Formula & Symmetry & System & Functional & Remark & Result \\
\hline
bare Co(0001) slab & - & C atom (in CO; bonded to O, and to 3 Co of the surface) of the adsorbed product of the step Ru(dmbd)(CO)3 → Ru(dmbd)(CO)2* + CO* (dmbd = 2,3-dimethylbutadiene), coverage = 1.19/nm2 & PBEsol ΔSCF on r²SCAN+rVV10 geometries & not checked against measurements; the product may have lower forms & C 1s core-level shift (work function of the adsorbate-free surface added) with respect to C bound to O and Ru in gaseous Ru(dmbd)(CO)3 -2.61 eV \\
cubic AlAs & - & titanium in an interstitial position & r²SCAN with HSE06 band edges & a lower state may be missing; less sure for a partly filled d or f shell & transition level ε(+1/+2) measured from the VBM 0.65 eV; transition level ε(+1/+2) measured down from the CBM 1.44 eV \\
Si(100)-2×1:H, with a single H on every dimer atom & - & reaction Mo(MeCp)(CO)2(NO) → MoC8H7NO3* (in which the surface's Si-Si bond parts; Mo(MeCp)(CO)2(NO) = dicarbonyl(methylcyclopentadienyl)(nitrosyl)molybdenum), supercell area 1.18 nm², p_gas = 10 Pa & transition-state theory on rev-vdW-DF2//r²SCAN+rVV10 & this method missed its lab check on sticking probabilities; a higher saddle may lie on the way; with estimated vibrations & log10 of the first-order rate constant for reaction of the adsorbed species, in s⁻¹, at 250 °C -10.8 \\
amorphous Ta2O5 with 4.7 OH/nm² & - & reaction O-H* + Hf(NMe2)4 → O-Hf(NMe2)3* + HNMe2 (Hf(NMe2)4 = tetrakis(dimethylamido)hafnium), supercell area 1.27 nm², p_gas = 10 Pa & transition-state theory on optB88-vdW//r²SCAN+rVV10 & r2SCAN+rVV10 missed its lab check on sticking probabilities; an upper limit; no saddle was found; one patch of a glass that a learned potential made; the slab has a lower form; with estimated vibrations & log₁₀ of the net reaction rate per surface site (s⁻¹) at 150 °C, side reactions ignored 4.1; log₁₀ of the net reaction rate per surface site (s⁻¹) at 250 °C, side reactions ignored 4.1; log₁₀ of the net reaction rate per surface site (s⁻¹) at 350 °C, side reactions ignored 4.0; log₁₀ of the net reaction rate per surface site (s⁻¹) at 450 °C, side reactions ignored 4.0 \\
TaAs & I41md & free-standing 1.64 nm diameter [100] nanowire, 42 atoms per repeat, as Ta21As21, 300 K, current along the wire & RPBE on rescaled r²SCAN geometries & not checked against measurements; partly reconstructed from the ideal cut; functionals differ widely on its moments; its moments gain little, and may vanish with more k-points; the k-mesh may miscount a channel & ballistic conductance for a Fermi level shift of -0.2 eV 4.41 G₀; ballistic conductance for a Fermi level shift of -0.1 eV 4.19 G₀; ballistic conductance for a Fermi level shift of +0.1 eV 4.53 G₀; ballistic conductance for a Fermi level shift of +0.2 eV 4.46 G₀ \\
ordered Ga0.25Al0.75P & P-43m & substitutional bismuth impurity at the phosphorus site, ordered phase of the alloy & HSE06 & - & most positive stable charge 1 e; lowest stable net charge 0.00 e \\
Pt(111) (clean surface) & - & reaction aniline → NHPh* + H* (by N-H scission), supercell area 1.07 nm², p_gas = 10 Pa & transition-state theory on optB88-vdW//r²SCAN+rVV10 & r2SCAN+rVV10 missed its lab check on sticking probabilities; its electronic state is in doubt & Ea(from adsorbed state, 250 °C) in the Arrhenius rate law 0.95 eV; log10 of the first-order rate constant for reaction of the adsorbed species, in s⁻¹, at 250 °C 3.4; log10 of the rate constant of the reverse reaction in s⁻¹ at 250 °C 9.1; log10 of the reaction probability at 250 °C 0.0 \\
amorphous InGaZnO4 quenched at 270 K/ps & - & O atom (of a hydroxyl; neighbours Zn at 2.01 Å (which has 5 O), In at 2.14 Å (5 O); H at 0.979 Å; 0.98 Å from the defect) at an O vacancy holding two H (charge +2; as one H on metal and a hydroxyl; the missing O was bonded to 2 In and 1 Ga; nearest metals Ga at 1.8 Å, In at 2.4 Å, Zn at 2.9 Å, In at 3.0 Å and In at 3.7 Å) & HSE06 ΔSCF on r²SCAN geometries & a learned potential made the glass; without the cell's charged background, about 0.2 eV higher per unit of positive charge & XPS chemical shift ΔEb of the O 1s level relative to its mean in the defect-free film 1.23 eV \\
the reaction cyclo[CH2CH2CH2CHCH]* → cyclo[CH2CH2CHCHCH]* + H* on Si-terminated CoSi2(111) & - & - & rev-vdW-DF2 & not checked against measurements & reaction energy at infinite separation of the adsorbed species 0.04 eV \\
perovskite NaTaO3 & - & (001) film at +3% biaxial strain, space group Cc, pseudocubic axes a ≤ b, single domain at 0 K and fixed strain & PBEsol & the same calculation in r2SCAN+rVV10 missed its lab check; a very soft mode makes the permittivity uncertain normal to the film; the cell is polar, so this may be a frozen ferroelectric's response; the soft mode is very sensitive to the pseudopotentials & isotropic average of the static dielectric tensor 62.6; static k value in the film thickness direction 62.2; static εr (E ∥ a) 62.2; static κ along the b axis 63.3; zero-frequency relative permittivity for E ∥ c 62.2 \\
gas-phase ligand exchange between SiHCl3 and Si2H6 to form SiH2Cl2 and SiH3SiH2Cl & - & - & PW6B95-D3(BJ)//ωB97X-D3(BJ) & not checked against measurements & enthalpy of the singlet transition state relative to the separated reactants at 298 K 167.1 kJ/mol \\
gaseous AlH2Br & - & name: bromodihydridoaluminium & binary-encounter-Bethe (BEB) theory on Hartree-Fock orbitals with an ωB97M-V threshold & not checked against measurements & electron-impact TICS at 100 eV 7.21 Å²; electron-impact TICS at 200 eV 5.28 Å²; electron-impact TICS at 500 eV 2.90 Å²; electron-impact TICS at 1000 eV 1.71 Å² \\
gaseous TiOI2 & - & name: diiodooxotitanium & B2GP-PLYP-D3(BJ)//ωB97X-D3(BJ) & not checked against measurements & vertical ionisation energy (VIE) 9.73 eV; first adiabatic ionization energy (cation relaxes to a rearranged structure) 9.26 eV; AEA 2.56 eV \\
Al & Fm-3m & W-O pair (W on Al's site and interstitial O), 108-site supercell, 5.23 Å apart, sharing no host neighbours, O beside 4 Al & r²SCAN & - & change in relaxation volume upon pair formation 0.4 Å³; max. displacement of a matrix atom 0.15 Å; QTAIM atomic charge q(W) -4.05 e; shortest tungsten-aluminum distance 2.76 Å; distance of the tungsten atom from its nominal lattice position 0.02 Å; QTAIM atomic charge q(O) -1.86 e \\
zinc blende Si0.5Ge0.5 & F-43m & complex of a substitutional tin impurity at the germanium site and a missing silicon atom, -2 charge state in the ordered alloy & r²SCAN & leaves out electrons in basins with no nucleus & average Bader charge of 3 Si atoms 2.8 Å from the defect center 0.18 e; average Bader charge of 3 Ge atoms 2.8 Å from the defect center -0.28 e; average Bader charge of 3 Si atoms 4.1 Å from the defect center 0.33 e; average Bader charge of 2 Ge atoms 4.7 Å from the defect center -0.31 e; q_Bader(Ge) for one atom 4.8 Å from the defect center -0.31 e; average Bader charge of 2 Si atoms 4.8 Å from the defect center 0.32 e \\
interstitial O near the interface of HfO2 on Si(001) & - & 3.5 Å into the Si from interface 1, the upper (001) face of Si against HfO2, bonded to 2 Si at charge 0, Fermi level at the VBM of Si, against O2 molecules & HISS & one site in one model; not converged with the cell's size; not checked against measurements & defect formation energy in charge state 0 -3.29 eV \\
clean Ge(001)-(2×1) & - & reaction GeH4(g) → GeH3* + H* (dissociative adsorption; GeH3 goes to the Ge atom and H to the Ga atom) at the two atoms of one dimer (bare Ge and bare Ga), surface cell area 2.56 nm² & rev-vdW-DF2//r²SCAN+rVV10 & not checked against measurements & reactant adsorption energy (negative if bound) -0.31 eV; E(product) − E(separated reactants) -0.86 eV \\
monoclinic HfO2 & P21/c & substitutional hydrogen impurity at the oxygen site, threefold O site, charge -1, H relaxed off the site, no free-carrier scattering, 1e20 defects/cm³, axes a < b < c & HSE06 (partly with r²SCAN force constants) + T-matrix and Boltzmann transport & the same calculation in r2SCAN missed its lab check on dopants that give free carriers; the defect's scattering is probably a little low; the change in the bonds probably reaches beyond the atoms calculated; the host's anharmonic force constants fit less well than usual; rough, as an atom is too loosely held to be harmonic & a-axis phonon thermal conductivity at 300 K 10.1 W m⁻¹ K⁻¹; lattice thermal conductivity along the b axis at 300 K 10.4 W m⁻¹ K⁻¹; phonon thermal conductivity normal to the (001) plane at 300 K 8.83 W m⁻¹ K⁻¹ \\
gas-phase reaction [Al(vinyl)3]2 → 2 Al(vinyl)3 & - & - & a collision-limit estimate on ωB97M(2)//PBE0-D3(BJ) & not checked against measurements & log10 of the upper-bound first-order rate constant (s⁻¹) in the high-pressure limit at 200 °C 8.0; log10 of the upper-bound first-order rate constant (s⁻¹) in the high-pressure limit at 300 °C 9.8; log10 of the upper-bound first-order rate constant (s⁻¹) in the high-pressure limit at 400 °C 11.0 \\
gas-phase dissociative ionization e⁻ + AcOEt → OEt + CH3CO⁺ + 2 e⁻ & - & parent molecule: ethyl acetate & r²SCAN-D4//ωB97X-D3(BJ) & a structure keeps a stray imaginary mode & reaction threshold energy from thermochemistry at 0 K 11.04 eV \\
CF3COOH on clean NiSi(010) (Pnma setting, b the shortest axis) & - & molecularly adsorbed at 0.89 per nm² & r²SCAN+rVV10 & not checked against measurements; the thin slab distorts; the surface is metastable, as it has a lower form; at best metastable, as a reacted form is lower in r2SCAN+rVV10 & adsorption energy (negative if bound) -2.36 eV \\
α-cristobalite SiO2(101) with 4.9 Q³ silanols/nm² & - & N atom (in C6H18HfN3; bonded to 2 H and Hf; accepting an H bond from O) of the adsorbed product of the step O-Hf(NEtMe)3* + NH3 → O-Hf(NH2)(NEtMe)2* + HNEtMe (earlier: Hf(NEtMe)4 binds at O-H and loses NEtMe as HNEtMe), coverage = 0.61/nm2 & r²SCAN+rVV10 & the product may have lower forms & d(N–H) 1.01 Å; d(N–Hf) 2.10 Å; H···A distance as acceptor A in O–H···A 1.68 Å; vertical offset Δz from the highest non-H atom of the pre-adsorption surface 1.5 Å \\
HF on clean 4H-SiC(11-20) & - & coverage 0.93 per nm², reacted: split into F (on Si) and H (on C), 1 F-H bond opened & ωB97M-V//r²SCAN+rVV10 & the same calculation in r2SCAN+rVV10 missed its lab check & ΔE_ads, reactive, from the gas phase (exothermic < 0) -3.90 eV \\
an adlayer of CHC on Si/Ti-terminated C54-TiSi2(131) (axes a < b < c) & - & 1.11 nm² cell & optB88-vdW//rev-vdW-DF2 & not checked against measurements; the surface itself rearranges & ΔEf per adsorbate at 6.3 nm^-2 vs. CH4(g) and H2(g), mean 2.99 eV; ΔEf per adsorbate at 8.1 nm^-2 vs. CH4(g) and H2(g), mean 3.20 eV; ΔEf per adsorbate at 9.0 nm^-2 vs. CH4(g) and H2(g), mean 3.34 eV \\